## PbSnSSe (Pm)
B3PW91 results
calculated Eg: 1.57 eV